[PBE+D3(BJ)] InGaSSe (space group R3m): lowest optical phonon at the zone centre (negative if imaginary) = 52.34 cm⁻¹